SG4 run on orthorhombic Ti4Au4AlIn3 [#44] finished: volume per atom = 17.5 Å^3/atom
PBEsol run on MgLa2Y [I-4m2] finished: volume per atom = 30.5 Å^3/atom
r2SCAN run on hexagonal Rb2NaAs [#194] finished: volume per atom = 35.9 Å^3/atom
PET-OMat-S (machine-learned potential) run on orthorhombic Co2NiAl3 [#65] finished: volume per atom = 11.8 Å^3/atom
PET-OMat-S (machine-learned potential) run on rhombohedral Sc2Mn3Al [#166] finished: volume per atom = 14.8 Å^3/atom
PET-MAD-S 1.6 (machine-learned potential) run on Y3Pd2Zn [P-3m1] finished: volume per atom = 21.7 Å^3/atom
EAM (force field) run on orthorhombic CuPt7Au [#44] finished: volume per atom = 14.8 Å^3/atom
PET-OMAD-S (machine-learned potential) run on hexagonal LaRuIn [#189] finished: volume per atom = 22.2 Å^3/atom
EAM (force field) run on hexagonal Pd2Ag7 [#189] finished: volume per atom = 16.7 Å^3/atom
HSE06 run on tetragonal Ga2SiSe [#122] finished: volume per atom = 23.2 Å^3/atom
PBEsol run on orthorhombic K2Li4SbAs [#25] finished: volume per atom = 25.0 Å^3/atom
r2SCAN run on orthorhombic Hf2TaNbGe2 [#71] finished: volume per atom = 18.2 Å^3/atom